Computed values

At the r2SCAN with a full core hole level, a hydroxyl's O at interstitial H (charge +1) in amorphous phase of In-Ga-Zn-O with 3:1:2 cation stoichiometry (remark: such values missed their lab check; a learned potential made the glass; some sites aren't minima in HSE06; some sites include a lasting rearrangement of the glass) shows an onset energy E_onset of the O K absorption edge at 0.25 Mb (average of 29 site values, 1 eV broadening, calibrated against the measured ZnO peak) of 533.44 eV, a lowest site-resolved O K-edge NEXAFS onset (29 sites, threshold of 0.25 Mb, spectra broadened by 1 eV and calibrated to the experimental peak of ZnO) of 532.72 eV, a maximum O K-edge absorption onset over 29 sites (cross-section threshold 0.25 Mb, 1 eV broadening, calibrated to the measured ZnO peak) of 534.25 eV, a site-to-site variation in the oxygen K-edge onset (1σ, 29 sites) of 0.37 eV, a mean O K-edge absorption onset over the 3 sites bonded to 2 In (cross-section threshold 0.25 Mb, 1 eV broadening, calibrated to the measured ZnO peak) of 533.30 eV and a mean O K-edge absorption threshold energy over the 9 sites coordinated to 2 In and 1 Zn (defined at 0.25 Mb, 1 eV broadening, energy axis calibrated on the measured ZnO peak) of 533.41 eV.
At the r2SCAN with a full core hole level, an O atom (neighbours In at 2.15 Å (which has 5 O), In at 2.16 Å (6 O), In at 2.25 Å (4 O), In at 2.34 Å (5 O); 2.33 Å from the defect) at an O vacancy (charge 0; the missing O was bonded to 4 In; nearest metals In at 1.7 Å, In at 2.2 Å, In at 2.3 Å, In at 2.6 Å and In at 3.8 Å) in In₂O₃ in the amorphous state (1 eV broadening, energies calibrated against the measured ZnO peak) (remark: such values missed their lab check; a learned potential made the glass; it may ionize in a larger cell; includes a lasting rearrangement of the glass) shows an O K-edge absorption onset at a cross section of 0.25 Mb of 531.07 eV, an absorption-weighted mean photon energy ⟨E⟩ at the O K edge from 528 to 548 eV of 537.87 eV, a photon energy of the 1st of 3 absorption maxima at the oxygen K edge of 533.7 eV, an absorption peak position E_peak at the O K edge (peak 2 of 3) of 537.1 eV and an oxygen K-edge NEXAFS peak position (3rd peak out of 3) of 539.4 eV.
At the r2SCAN with half a core hole level, an O atom (neighbours Ga at 1.99 Å (which has 5 O), In at 2.09 Å (4 O), In at 2.15 Å (5 O), In at 2.65 Å (6 O)) in amorphous In-Ga oxide (In:Ga = 2:1) (defect-free, quenched sample 4, rearranged to a lower form, 1 eV broadening, energy scale calibrated to ZnO's measured peak) (remark: such values missed their lab check; a learned potential made the glass) shows an O K-edge absorption onset at a cross section of 0.25 Mb of 530.75 eV, an absorption-weighted mean photon energy ⟨E⟩ at the O K edge from 528 to 548 eV of 538.48 eV, a photon energy of the 1st of 3 absorption maxima at the oxygen K edge of 532.4 eV, an absorption peak position E_peak at the O K edge (peak 2 of 3) of 534.9 eV and an oxygen K-edge NEXAFS peak position (3rd peak out of 3) of 540.1 eV.
According to r2SCAN with a full core hole, an O atom (neighbours Ga at 1.83 Å (which has 4 O), Ga at 1.83 Å (4 O), Zn at 1.95 Å (4 O)) in amorphous In-Ga-Zn oxide (In:Ga:Zn = 1:3:6) (defect-free, quenched sample 5, 1 eV broadening, energy scale calibrated to ZnO's measured peak) (remark: such values missed their lab check; a learned potential made the glass) has an O K-edge absorption onset at a cross section of 0.25 Mb of 532.70 eV, an absorption-weighted mean photon energy ⟨E⟩ at the O K edge from 528 to 548 eV of 538.92 eV, a photon energy of the 1st of 2 absorption maxima at the oxygen K edge of 537.1 eV and an absorption peak position E_peak at the O K edge (peak 2 of 2) of 545.0 eV.
According to LAK with a full core hole on r2SCAN geometries, an O atom (neighbours Ga at 1.84 Å (which has 4 O), Ga at 1.89 Å (4 O), Zn at 1.96 Å (4 O)) in amorphous phase of In-Ga-Zn-O with 1:4:1 cation stoichiometry (quenched sample no. 7, free of defects, convolved with a 1 eV broadening function, energies calibrated on the observed peak of ZnO) (remark: such values missed their lab check; a learned potential made the glass) has an O K-edge absorption onset at a cross section of 0.25 Mb of 532.41 eV, an absorption-weighted mean photon energy ⟨E⟩ at the O K edge from 528 to 548 eV of 538.57 eV, a photon energy of the 1st of 4 absorption maxima at the oxygen K edge of 534.3 eV, an absorption peak position E_peak at the O K edge (peak 2 of 4) of 536.1 eV, an oxygen K-edge NEXAFS peak position (3rd peak out of 4) of 537.9 eV and an O K-edge XANES peak energy (peak 4 of 4) of 542.9 eV.
According to LAK with a full core hole on r2SCAN geometries, an O atom (neighbours Ga at 1.80 Å (which has 4 O), In at 2.10 Å (5 O), In at 2.31 Å (6 O)) in amorphous In-Ga oxide (In:Ga = 1:2) (defect-free, quenched sample 8, 1 eV broadening, energy scale calibrated to ZnO's measured peak) (remark: such values missed their lab check; a learned potential made the glass) has an O K-edge absorption onset at a cross section of 0.25 Mb of 531.85 eV, an absorption-weighted mean photon energy ⟨E⟩ at the O K edge from 528 to 548 eV of 538.31 eV, a photon energy of the 1st of 3 absorption maxima at the oxygen K edge of 533.5 eV, an absorption peak position E_peak at the O K edge (peak 2 of 3) of 537.3 eV and an oxygen K-edge NEXAFS peak position (3rd peak out of 3) of 543.1 eV.
At the r2SCAN with half a core hole level, the mean spectrum of 8 random O atoms in In-Zn-O in the amorphous phase (In:Zn at. ratio 2:1) (quenched sample no. 4, free of defects, convolved with a 1 eV broadening function, energies calibrated on the observed peak of ZnO) (remark: such values missed their lab check; a learned potential made the glass) shows an O K-edge absorption onset at a cross section of 0.25 Mb of 531.39 eV, an absorption-weighted mean photon energy ⟨E⟩ at the O K edge from 528 to 548 eV of 538.41 eV, a photon energy of the 1st of 2 absorption maxima at the oxygen K edge of 533.5 eV and an absorption peak position E_peak at the O K edge (peak 2 of 2) of 537.8 eV.
According to r2SCAN with half a core hole, an O atom (neighbours Zn at 1.89 Å (which has 3 O), Ga at 1.90 Å (5 O), In at 2.12 Å (6 O)) in amorphous phase of In-Ga-Zn-O with 2:1:3 cation stoichiometry (quenched sample no. 7, free of defects, convolved with a 1 eV broadening function, energies calibrated on the observed peak of ZnO) (remark: such values missed their lab check; a learned potential made the glass) has an O K-edge absorption onset at a cross section of 0.25 Mb of 531.75 eV, an absorption-weighted mean photon energy ⟨E⟩ at the O K edge from 528 to 548 eV of 538.77 eV, a photon energy of the 1st of 5 absorption maxima at the oxygen K edge of 533.5 eV, an absorption peak position E_peak at the O K edge (peak 2 of 5) of 536.3 eV, an oxygen K-edge NEXAFS peak position (3rd peak out of 5) of 538.3 eV and an O K-edge XANES peak energy (peak 4 of 5) of 540.6 eV.
At the LAK with a full core hole on r2SCAN geometries level, an O atom (neighbours Ga at 1.93 Å (which has 4 O), In at 2.11 Å (5 O), In at 2.13 Å (5 O), In at 2.24 Å (6 O)) in amorphous phase of In-Ga-Zn-O with 4:1:1 cation stoichiometry (quenched sample no. 5, free of defects, convolved with a 1 eV broadening function, energies calibrated on the observed peak of ZnO) (remark: such values missed their lab check; a learned potential made the glass) shows an O K-edge absorption onset at a cross section of 0.25 Mb of 531.70 eV, an absorption-weighted mean photon energy ⟨E⟩ at the O K edge from 528 to 548 eV of 538.87 eV, a photon energy of the 1st of 5 absorption maxima at the oxygen K edge of 534.1 eV, an absorption peak position E_peak at the O K edge (peak 2 of 5) of 536.2 eV, an oxygen K-edge NEXAFS peak position (3rd peak out of 5) of 539.0 eV and an O K-edge XANES peak energy (peak 4 of 5) of 544.1 eV.
At the r2SCAN with half a core hole level, an O atom (of a hydroxyl; neighbours Zn at 1.90 Å (which has 4 O), Zn at 2.03 Å (4 O), In at 2.35 Å (5 O); H at 1.002 Å; 1.0 Å from the defect) at interstitial H (charge +1; as a hydroxyl; nearest metals Zn at 2.5 Å, Zn at 2.5 Å, In at 2.7 Å, In at 3.0 Å and In at 3.0 Å) in In-Zn-O in the amorphous phase (In:Zn at. ratio 1:1) (1 eV broadening, energies calibrated against the measured ZnO peak) (remark: such values missed their lab check; a learned potential made the glass) shows an O K-edge absorption onset at a cross section of 0.25 Mb of 533.66 eV, an absorption-weighted mean photon energy ⟨E⟩ at the O K edge from 528 to 548 eV of 540.20 eV, a photon energy of the 1st of 3 absorption maxima at the oxygen K edge of 535.7 eV, an absorption peak position E_peak at the O K edge (peak 2 of 3) of 539.0 eV and an oxygen K-edge NEXAFS peak position (3rd peak out of 3) of 540.7 eV.
At the r2SCAN with a full core hole level, an O atom (neighbours Ga at 1.95 Å (which has 5 O), In at 2.07 Å (5 O), In at 2.07 Å (6 O)) in InGaZnO₄ (amorphous, low density, 5.24 g/cm³) (quenched sample no. 6, free of defects, convolved with a 1 eV broadening function, energies calibrated on the observed peak of ZnO) (remark: such values missed their lab check; a learned potential made the glass) shows an O K-edge absorption onset at a cross section of 0.25 Mb of 531.44 eV, an absorption-weighted mean photon energy ⟨E⟩ at the O K edge from 528 to 548 eV of 538.45 eV, a photon energy of the 1st of 4 absorption maxima at the oxygen K edge of 533.5 eV, an absorption peak position E_peak at the O K edge (peak 2 of 4) of 535.4 eV, an oxygen K-edge NEXAFS peak position (3rd peak out of 4) of 537.9 eV and an O K-edge XANES peak energy (peak 4 of 4) of 540.1 eV.
According to r2SCAN with a full core hole, an O atom (neighbours Ga at 1.95 Å (which has 4 O), Ga at 1.99 Å (4 O), Zn at 2.11 Å (5 O), In at 2.33 Å (5 O); 1.64 Å from the defect) at an O vacancy (charge +2; the missing O was bonded to 2 In, 1 Ga and 1 Zn; nearest metals Ga at 1.6 Å, Zn at 1.9 Å, In at 2.5 Å, In at 2.7 Å and In at 3.3 Å) in amorphous phase of In-Ga-Zn-O with 2:1:2 cation stoichiometry (1 eV broadening, energies calibrated against the measured ZnO peak) (remark: such values missed their lab check; a learned potential made the glass; includes a lasting rearrangement of the glass) has an O K-edge absorption onset at a cross section of 0.25 Mb of 531.67 eV, an absorption-weighted mean photon energy ⟨E⟩ at the O K edge from 528 to 548 eV of 538.70 eV, a photon energy of the 1st of 2 absorption maxima at the oxygen K edge of 532.9 eV and an absorption peak position E_peak at the O K edge (peak 2 of 2) of 545.4 eV.
At the r2SCAN with half a core hole level, an O atom (neighbours Ga at 2.09 Å (which has 5 O), In at 2.13 Å (5 O), In at 2.25 Å (5 O), In at 2.51 Å (6 O)) in In-Ga-O in the amorphous phase (In:Ga at. ratio 1:1) (quenched sample no. 8, free of defects, convolved with a 1 eV broadening function, energies calibrated on the observed peak of ZnO) (remark: such values missed their lab check; a learned potential made the glass) shows an O K-edge absorption onset at a cross section of 0.25 Mb of 531.17 eV, an absorption-weighted mean photon energy ⟨E⟩ at the O K edge from 528 to 548 eV of 538.20 eV and an oxygen K-shell absorption peak energy Ep (only peak) of 535.5 eV.
At the LAK with a full core hole on r2SCAN geometries level, an O atom (neighbours Zn at 1.95 Å (which has 4 O), In at 2.12 Å (4 O), In at 2.15 Å (4 O), Zn at 2.26 Å (4 O); 2.56 Å from the defect) at an O vacancy (charge 0; the missing O was bonded to 1 In, 1 Ga and 2 Zn; nearest metals Ga at 1.6 Å, Zn at 1.7 Å, In at 2.1 Å, Zn at 2.6 Å and Ga at 3.3 Å) in amorphous In-Ga-Zn oxide (In:Ga:Zn = 1:1:4) (1 eV broadening, energy scale calibrated to ZnO's measured peak) (remark: such values missed their lab check; a learned potential made the glass) shows an O K-edge absorption onset at a cross section of 0.25 Mb of 531.38 eV, an absorption-weighted mean photon energy ⟨E⟩ at the O K edge from 528 to 548 eV of 538.20 eV, a photon energy of the 1st of 3 absorption maxima at the oxygen K edge of 532.8 eV, an absorption peak position E_peak at the O K edge (peak 2 of 3) of 535.5 eV and an oxygen K-edge NEXAFS peak position (3rd peak out of 3) of 545.9 eV.
At the LAK with a full core hole on r2SCAN geometries level, an O atom (neighbours Ga at 1.85 Å (which has 4 O), Ga at 1.86 Å (4 O), Ga at 1.93 Å (3 O); 3.13 Å from the defect) at an O vacancy (charge 0; the missing O was bonded to 3 Ga; nearest metals Ga at 1.4 Å, Ga at 1.6 Å, Ga at 2.3 Å, Ga at 3.4 Å and Zn at 3.4 Å) in Ga-Zn-O in the amorphous phase (Ga:Zn at. ratio 2:1) (1 eV broadening, energies calibrated against the measured ZnO peak) (remark: such values missed their lab check; a learned potential made the glass) shows an O K-edge absorption onset at a cross section of 0.25 Mb of 533.00 eV, an absorption-weighted mean photon energy ⟨E⟩ at the O K edge from 528 to 548 eV of 538.84 eV, a photon energy of the 1st of 3 absorption maxima at the oxygen K edge of 534.5 eV, an absorption peak position E_peak at the O K edge (peak 2 of 3) of 538.7 eV and an oxygen K-edge NEXAFS peak position (3rd peak out of 3) of 545.9 eV.
According to r2SCAN with half a core hole, the mean spectrum of 8 random O atoms in In-Ga-O in the amorphous phase (In:Ga at. ratio 1:5) (quenched sample no. 1, free of defects, convolved with a 1 eV broadening function, energies calibrated on the observed peak of ZnO) (remark: such values missed their lab check; a learned potential made the glass) has an O K-edge absorption onset at a cross section of 0.25 Mb of 532.78 eV, an absorption-weighted mean photon energy ⟨E⟩ at the O K edge from 528 to 548 eV of 539.38 eV, a photon energy of the 1st of 2 absorption maxima at the oxygen K edge of 535.1 eV and an absorption peak position E_peak at the O K edge (peak 2 of 2) of 538.8 eV.